We ran DFT-PBEsol on rock-salt lutetium monosulfide (remark: doubtful) and found that its electron-phonon coupling constant λ is 0.728.
When HfRhCoAl (space group P4mm) (on the lattice of TiRhCoAl) is calculated with DFT-r2SCAN (remark: doubtful), the electron-phonon coupling constant λ is 0.411.
When CrB-type niobium monoboride (space group Cmcm) is calculated with DFT-PBEsol, the electron-phonon coupling constant λ is 0.231 and the average distance an electron travels between collisions at room temperature is 17.04 nm.
When Pt2Si (space group I4/mmm) (+2.25% uniaxial strain along [100]) is calculated with DFT-PBEsol, the electron-phonon coupling constant λ is 0.280 and the average distance an electron travels between collisions at room temperature is 34.66 nm.